r²SCAN gives TiZrSr<sub>2</sub>O<sub>6</sub> (C2/m, no. 12) a shear modulus (VRH average) of 67.42 GPa, an E<sub>Hill</sub> of 179.0 GPa, a Hill-averaged Poisson ratio of 0.327, an isotropic aggregate V<sub>P</sub> of 7.054 km s⁻¹ and a transverse wave speed c<sub>T</sub> in a polycrystalline solid of 3.574 km s⁻¹. EAM (force field) predicts that TaWCo3Ni3 (Amm2) has a shear modulus (VRH average) of 41.10 GPa, an E<sub>Hill</sub> of 113.7 GPa, a Hill-averaged Poisson ratio of 0.384, an isotropic aggregate V<sub>P</sub> of 4.212 km s⁻¹, a transverse wave speed c<sub>T</sub> in a polycrystalline solid of 1.831 km s⁻¹ and a Debye temperature (elastic) of 267.8 K. PET-MAD-S 1.6 (machine-learned potential) gives Tl<sub>2</sub>PdF<sub>6</sub> (P-3m1, no. 164) a shear modulus (VRH average) of 13.88 GPa, an E<sub>Hill</sub> of 35.92 GPa, a C<sub>11</sub> of 57.34 GPa, a C<sub>12</sub> of 25.14 GPa, a C<sub>13</sub> of 15.51 GPa and a C<sub>33</sub> of 41.27 GPa. SevenNet-0 (machine-learned potential) gives Zn2HfSe4 (I-42m) a shear modulus (VRH average) of 12.78 GPa, an E<sub>Hill</sub> of 33.31 GPa, a C<sub>11</sub> of 37.00 GPa, a C<sub>12</sub> of 22.53 GPa, a C<sub>13</sub> of 22.96 GPa and a C<sub>33</sub> of 43.63 GPa. PET-MAD-S 1.6 (machine-learned potential) predicts that MgFr<sub>4</sub>P<sub>2</sub> (R-3m, no. 166) has a shear modulus (VRH average) of 4.95 GPa, an E<sub>Hill</sub> of 13.40 GPa, a C<sub>11</sub> of 23.11 GPa, a C<sub>12</sub> of 13.59 GPa, a C<sub>13</sub> of 8.14 GPa and a C<sub>33</sub> of 30.50 GPa. MACE-MPA-0 (machine-learned potential) gives Al<sub>7</sub>Cu<sub>6</sub>Pt (P2/m, no. 10) (remark: doubtful: it relaxed to a cell whose proportions differ from the given one's by over 8%) a shear modulus (VRH average) of 35.28 GPa, an E<sub>Hill</sub> of 96.94 GPa, a Hill-averaged Poisson ratio of 0.374, an isotropic aggregate V<sub>P</sub> of 5.111 km s⁻¹, a transverse wave speed c<sub>T</sub> in a polycrystalline solid of 2.294 km s⁻¹ and a Debye temperature (elastic) of 323.2 K. MACE-MPA-0 (machine-learned potential) predicts that AlIn<sub>5</sub>As<sub>3</sub>Sb<sub>3</sub> (Amm2, no. 38) has a shear modulus (VRH average) of 15.02 GPa, an E<sub>Hill</sub> of 40.52 GPa, a Hill-averaged Poisson ratio of 0.349, an isotropic aggregate V<sub>P</sub> of 3.201 km s⁻¹, a transverse wave speed c<sub>T</sub> in a polycrystalline solid of 1.542 km s⁻¹ and a Debye temperature (elastic) of 174.0 K. GGA-PBEsol gives In<sub>5</sub>BAs<sub>4</sub>Sb<sub>2</sub> (P3m1, no. 156) a shear modulus (VRH average) of 14.11 GPa, an E<sub>Hill</sub> of 38.88 GPa, a C<sub>11</sub> of 64.83 GPa, a C<sub>12</sub> of 52.48 GPa, a C<sub>13</sub> of 33.63 GPa and a C<sub>33</sub> of 109.9 GPa. MACE-MPA-0 (machine-learned potential) gives SnRhTiLi (F-43m, no. 216) (lattice parameters set to LiZrRhSn values) a shear modulus (VRH average) of 34.77 GPa, an E<sub>Hill</sub> of 91.76 GPa, a C<sub>11</sub> of 115.2 GPa, a C<sub>12</sub> of 69.46 GPa, a C<sub>44</sub> of 46.03 GPa and a Hill-averaged Poisson ratio of 0.320. MACE-MPA-0 (machine-learned potential) predicts that PtOsBaO<sub>6</sub> (P-31c, no. 163) has a shear modulus (VRH average) of 32.72 GPa, an E<sub>Hill</sub> of 87.81 GPa, a C<sub>11</sub> of 161.5 GPa, a C<sub>12</sub> of 85.39 GPa, a C<sub>13</sub> of 60.95 GPa and a C<sub>33</sub> of 116.5 GPa. MACE-MPA-0 (machine-learned potential) predicts that Pb<sub>2</sub>RuLiO<sub>6</sub> (R3, no. 146) (remark: doubtful: it relaxed to a cell whose proportions differ from the given one's by over 8%) has a shear modulus (VRH average) of 25.23 GPa, an E<sub>Hill</sub> of 62.02 GPa, a C<sub>11</sub> of 121.5 GPa, a C<sub>12</sub> of 51.83 GPa, a C<sub>13</sub> of 19.16 GPa and a C<sub>33</sub> of 27.13 GPa. EAM (force field) gives Pt5Au (P-62m) a shear modulus (VRH average) of 51.30 GPa, an E<sub>Hill</sub> of 144.3 GPa, a C<sub>11</sub> of 357.7 GPa, a C<sub>12</sub> of 239.9 GPa, a C<sub>13</sub> of 195.2 GPa and a C<sub>33</sub> of 339.5 GPa. GGA-PBEsol predicts that AlCo<sub>4</sub>Pt<sub>4</sub> (I4/mmm, no. 139) has a shear modulus (VRH average) of 101.9 GPa, an E<sub>Hill</sub> of 265.4 GPa, a C<sub>11</sub> of 340.6 GPa, a C<sub>12</sub> of 122.3 GPa, a C<sub>13</sub> of 190.4 GPa and a C<sub>33</sub> of 326.2 GPa. MACE-MPA-0 (machine-learned potential) predicts that Sc<sub>3</sub>O (P6<sub>3</sub>22, no. 182) has a shear modulus (VRH average) of 54.20 GPa, an E<sub>Hill</sub> of 137.2 GPa, a C<sub>11</sub> of 177.4 GPa, a C<sub>12</sub> of 77.80 GPa, a C<sub>13</sub> of 49.72 GPa and a C<sub>33</sub> of 170.8 GPa. PET-OMat-S (machine-learned potential) gives CoRb<sub>3</sub>H<sub>6</sub> (Fm-3m, no. 225) a shear modulus (VRH average) of 13.43 GPa, an E<sub>Hill</sub> of 33.48 GPa, a C<sub>11</sub> of 45.62 GPa, a C<sub>12</sub> of 10.17 GPa, a C<sub>44</sub> of 11.15 GPa and a Hill-averaged Poisson ratio of 0.246. PET-OMat-S (machine-learned potential) predicts that AlGa<sub>2</sub>AgLa (I-4m2, no. 119) has a shear modulus (VRH average) of 43.60 GPa, an E<sub>Hill</sub> of 109.3 GPa, a C<sub>11</sub> of 124.5 GPa, a C<sub>12</sub> of 37.17 GPa, a C<sub>13</sub> of 54.31 GPa and a C<sub>33</sub> of 127.9 GPa. PET-OMat-S (machine-learned potential) gives Pb3Cu2Zn2P4 (P-3m1) a shear modulus (VRH average) of 30.64 GPa, an E<sub>Hill</sub> of 79.64 GPa, a C<sub>11</sub> of 121.0 GPa, a C<sub>12</sub> of 47.84 GPa, a C<sub>13</sub> of 43.99 GPa and a C<sub>33</sub> of 89.72 GPa. PET-OMat-S (machine-learned potential) predicts that CaRh5 (P6/mmm) has a shear modulus (VRH average) of 63.70 GPa, an E<sub>Hill</sub> of 167.9 GPa, a C<sub>11</sub> of 225.8 GPa, a C<sub>12</sub> of 103.5 GPa, a C<sub>13</sub> of 100.4 GPa and a C<sub>33</sub> of 347.1 GPa. GGA-PBEsol predicts that BeMnO2 (I-42d) (on the lattice of BeCdO2) has a shear modulus (VRH average) of 58.66 GPa, an E<sub>Hill</sub> of 149.0 GPa, a C<sub>11</sub> of 203.8 GPa, a C<sub>12</sub> of 68.51 GPa, a C<sub>13</sub> of 88.32 GPa and a C<sub>33</sub> of 112.1 GPa. PET-OMAD-S+D3(BJ) (machine-learned potential) gives Cd<sub>2</sub>HgS<sub>2</sub>Se (R3m, no. 160) a shear modulus (VRH average) of 14.29 GPa, an E<sub>Hill</sub> of 39.82 GPa, a C<sub>11</sub> of 82.49 GPa, a C<sub>12</sub> of 54.83 GPa, a C<sub>13</sub> of 48.04 GPa and a C<sub>33</sub> of 92.03 GPa. PET-MAD-S 1.6+D3(BJ) (machine-learned potential) gives Zn₄SeSTe₂ (Aem2) a shear modulus (VRH average) of 27.79 GPa, an E<sub>Hill</sub> of 71.93 GPa, a Hill-averaged Poisson ratio of 0.294, an isotropic aggregate V<sub>P</sub> of 4.200 km s⁻¹, a transverse wave speed c<sub>T</sub> in a polycrystalline solid of 2.268 km s⁻¹ and a Debye temperature (elastic) of 260.9 K. PET-MAD-S 1.6 (machine-learned potential) gives ordered ScTe<sub>0.75</sub>Se<sub>0.25</sub> (Fm-3m, no. 225) (remark: doubtful) a shear modulus (VRH average) of 31.98 GPa, an E<sub>Hill</sub> of 83.49 GPa, a largest normal-mode wavenumber at the simulation cell's Brillouin-zone center of 225.8 cm⁻¹, a relative energy vs. Cmmm ordering of 40.92 meV/atom, a Hill-averaged Poisson ratio of 0.305 and an isotropic aggregate V<sub>P</sub> of 4.559 km s⁻¹. MACE-MPA-0 (machine-learned potential) predicts that Pt<sub>12</sub>Zn<sub>3</sub>Mn (Im-3m, no. 229) has a shear modulus (VRH average) of 70.24 GPa, an E<sub>Hill</sub> of 189.4 GPa, a C<sub>11</sub> of 266.5 GPa, a C<sub>12</sub> of 179.0 GPa, a C<sub>44</sub> of 96.50 GPa and a Hill-averaged Poisson ratio of 0.348. r²SCAN gives pyrite-type germanium dioxide a shear modulus (VRH average) of 171.0 GPa, an E<sub>Hill</sub> of 426.6 GPa, a C<sub>11</sub> of 504.5 GPa, a C<sub>12</sub> of 169.7 GPa and a C<sub>44</sub> of 173.4 GPa. In experiments on GeO2 (amorphous), the Young's modulus is 43 GPa. In experiments on GeO2 (tetragonal, P42/mnm), the shear modulus is 150 GPa (isotropic average).